We ran r2SCAN meta-GGA on GdFe4Ga2Al6 (Immm, no. 71) and found that its volume per atom is 14.7 Å³ per atom.
We ran r2SCAN meta-GGA on Fe4Co3Ir (Im-3m) and found that its volume per atom is 12.2 Å³ per atom.